Calculated properties

r²SCAN predicts that C6HfSi4V (Cm, no. 8) has an average nearest-neighbor distance at the 4-coordinate V site of 2.009 Å.